DFT results

With HSE06 hybrid DFT, we obtain for CaMnF6 (space group Fm-3m) a magnetization M of 0.38 μB/atom.
With LDA (VWN), we obtain for V₂FeS₄ (space group C2/m) a magnetization M of 0.35 μB/atom.
With DFT-LDA, we obtain for a slab cut parallel to the (100) plane of Mn₂AlSi (about 8 Å thick (on the ordered crystal's own axes), with In for the outermost Al) a magnetization M of 1.13 μB/atom.
With r2SCAN meta-GGA, we obtain for TiCoRhAl (space group I-4m2) a magnetization M of 0.25 μB/atom.
With SCAN, we obtain for RuPdPtO₆ (space group P312) a magnetization M of 0.22 μB/atom.
Calculations on the (001) surface of TmAu₂ (space group I4/mmm) (4.5 Å film) with r2SCAN meta-GGA yield a magnetization M of 0.50 μB/atom.
Calculations on the (100) surface of tetragonal Sr₂CoWO₆ (8.3 Å film) with DFT-LDA (remark: not the ground state) yield a magnetization M of 0.30 μB/atom.
With r2SCAN meta-GGA, we obtain for LaVO₃ (space group Pnma) (remark: not the ground state) a magnetization M of 0.40 μB/atom.
With PBEsol+SOC, we obtain for the (11-20) surface of CoPtNiAl (space group R3m) (4.0 Å film) a magnetization M of 0.53 μB/atom.
Calculations on the (100) surface of CoNiCu (space group P4/nmm) (6.2 Å film) with DFT (PBEsol) yield a magnetization M of 0.79 μB/atom.
Calculations on Fe5Co3NiPd (space group Cm) with SCAN+rVV10 yield a magnetization M of 2.17 μB/atom.
Calculations on NdTiGe (space group P4/nmm) with HSE06 hybrid DFT yield a magnetization M of 1.77 μB/atom.
Calculations on Y₂Cr₃FeCo₂C₂ (space group Fmmm) with r2SCAN meta-GGA (remark: not the ground state) yield a magnetization M of 1.03 μB/atom.
Calculations on the (10-10) surface of Fe₂Co₂PtNi (space group P-3m1) (14.0 Å film) with BEEF-vdW yield a magnetization M of 1.66 μB/atom.
With r2SCAN meta-GGA, we obtain for FeNi₅P (space group P4/mmm) a magnetization M of 0.72 μB/atom.
Calculations on Co₈Ni₂Pt (space group C2/m) with r2SCAN meta-GGA yield a magnetization M of 1.52 μB/atom.